First-principles data

When the neutral scandium vacancy in Co1 Ga4 Ru1 Sc3 (space group #143) (supercell of 27 atoms) is calculated with r2SCAN, the average outward movement of the atoms coordinating the defect site is -0.063 angstrom and the maximum atomic displacement in the host lattice is 0.205 angstrom.

We ran r2SCAN on the neutral nickel vacancy (next to 4 Al, 4 Cu and 4 Ni) in Al2 Cu1 Ni3 (space group #65) (supercell of 36 atoms) and found that its average outward movement of the atoms coordinating the defect site is -0.015 angstrom and its maximum atomic displacement in the host lattice is 0.066 angstrom.

We ran r2SCAN on the neutral iridium vacancy in In1 Ir1 O4 (space group #109) (supercell of 24 atoms) and found that its average outward movement of the atoms coordinating the defect site is 0.082 angstrom and its maximum atomic displacement in the host lattice is 0.811 angstrom.

When a neutral indium-on-iridium antisite defect (14-fold site) in In4 Ir3 Rh1 (space group #139) (supercell of 32 atoms) is calculated with r2SCAN, the average outward movement of the atoms coordinating the defect site is 0.045 angstrom and the maximum atomic displacement in the host lattice is 0.148 angstrom.

When the neutral tellurium vacancy in Ag1 Ba2 Cu1 F2 Te2 (space group #115) (supercell of 32 atoms) is calculated with r2SCAN, the average outward movement of the atoms coordinating the defect site is -0.423 angstrom and the maximum atomic displacement in the host lattice is 0.944 angstrom.

We ran PBEsol on a neutral Po vacancy (site 1 of 3) in Rb2Po3 (space group Cc) (30-atom cell) and found that its average outward movement of the atoms coordinating the defect site is -0.305 angstrom and its maximum atomic displacement in the host lattice is 0.579 angstrom.

We ran r2SCAN on a neutral antimony-on-hafnium antisite defect (3-fold site) in C2 Hf3 Sb1 (space group #194) (supercell of 48 atoms) and found that its average outward movement of the atoms coordinating the defect site is 0.093 angstrom and its maximum atomic displacement in the host lattice is 0.099 angstrom.

When a neutral bismuth-on-copper antisite defect in Ba1 Bi1 Cu1 (space group #187) (supercell of 24 atoms) is calculated with r2SCAN, the average outward movement of the atoms coordinating the defect site is 0.384 angstrom and the maximum atomic displacement in the host lattice is 0.384 angstrom.

When a neutral palladium-on-arsenic antisite defect in As2 Ba1 La1 Pd2 (space group #164) (supercell of 24 atoms) is calculated with r2SCAN, the average outward movement of the atoms coordinating the defect site is 0.112 angstrom and the maximum atomic displacement in the host lattice is 0.113 angstrom.

We ran r2SCAN on the neutral arsenic vacancy in Al2 As1 Ga2 Sb3 (space group #5) (supercell of 32 atoms) and found that its average outward movement of the atoms coordinating the defect site is -0.319 angstrom and its maximum atomic displacement in the host lattice is 0.436 angstrom.

When the neutral manganese vacancy in Ir7 Mn1 (space group #139) (supercell of 32 atoms) is calculated with r2SCAN, the average outward movement of the atoms coordinating the defect site is -0.039 angstrom and the maximum atomic displacement in the host lattice is 0.040 angstrom.

We ran r2SCAN on a neutral gallium-on-antimony antisite defect (site 2 of 6) in Ga1 In7 Sb8 (space group #25) (supercell of 32 atoms) and found that its average outward movement of the atoms coordinating the defect site is -0.143 angstrom and its maximum atomic displacement in the host lattice is 0.148 angstrom.

We ran r2SCAN on the neutral chlorine vacancy in Cl6 Cr1 Cs1 V1 (space group #149) (supercell of 27 atoms) and found that its average outward movement of the atoms coordinating the defect site is 0.191 angstrom and its maximum atomic displacement in the host lattice is 0.409 angstrom.

When the neutral ruthenium vacancy in Cu1 Ni2 Ru1 (space group #187) (supercell of 36 atoms) is calculated with r2SCAN, the average outward movement of the atoms coordinating the defect site is -0.040 angstrom and the maximum atomic displacement in the host lattice is 0.082 angstrom.

When a neutral lead-on-strontium antisite defect in O5 Pb1 Sr4 (space group #79) (supercell of 30 atoms) is calculated with HSE06, the average outward movement of the atoms coordinating the defect site is 0.066 angstrom and the maximum atomic displacement in the host lattice is 0.183 angstrom.

We ran r2SCAN on a neutral tantalum-on-niobium antisite defect in Nb1 Ta1 Ti1 (space group #156) (supercell of 27 atoms) and found that its average outward movement of the atoms coordinating the defect site is 0.010 angstrom and its maximum atomic displacement in the host lattice is 0.020 angstrom.

When the neutral palladium vacancy (next to 2 Al, 2 Hf and 8 Pd) in Al2 Hf1 Pd8 (space group #71) (supercell of 33 atoms) is calculated with r2SCAN, the average outward movement of the atoms coordinating the defect site is -0.041 angstrom and the maximum atomic displacement in the host lattice is 0.070 angstrom.

We ran r2SCAN on the neutral oxygen vacancy (site 2 of 4) in Ca1 Nb1 O7 Si2 (space group #5) (supercell of 33 atoms) and found that its average outward movement of the atoms coordinating the defect site is -0.295 angstrom and its maximum atomic displacement in the host lattice is 0.319 angstrom.

We ran r2SCAN on a neutral calcium-on-strontium antisite defect in Ca1 Ge2 Ru2 Sr1 (space group #99) (supercell of 24 atoms) and found that its average outward movement of the atoms coordinating the defect site is -0.006 angstrom and its maximum atomic displacement in the host lattice is 0.033 angstrom.

We ran r2SCAN on a neutral cobalt-on-nickel antisite defect in Co4 Cu1 Ni1 (space group #174) (supercell of 36 atoms) and found that its average outward movement of the atoms coordinating the defect site is -0.001 angstrom and its maximum atomic displacement in the host lattice is 0.021 angstrom.

When a neutral tantalum-on-niobium antisite defect (site 2 of 7) in Nb15 Ta1 (space group #65) (supercell of 32 atoms) is calculated with r2SCAN, the average outward movement of the atoms coordinating the defect site is 0.007 angstrom and the maximum atomic displacement in the host lattice is 0.023 angstrom.

We ran r2SCAN on a neutral phosphorus-on-boron antisite defect in wurtzite boron monophosphide (space group #186) (supercell of 36 atoms) and found that its average outward movement of the atoms coordinating the defect site is 0.200 angstrom and its maximum atomic displacement in the host lattice is 0.220 angstrom.

We ran r2SCAN on the neutral nickel vacancy in Au2 In1 Ni1 (space group #123) (supercell of 32 atoms) and found that its average outward movement of the atoms coordinating the defect site is -0.001 angstrom and its maximum atomic displacement in the host lattice is 0.079 angstrom.

When a neutral N vacancy (site 1 of 2) in Sc2Hf3NbN6 (space group C2/m) (36-atom cell) is calculated with r2SCAN, the average outward movement of the atoms coordinating the defect site is 0.042 angstrom and the maximum atomic displacement in the host lattice is 0.122 angstrom.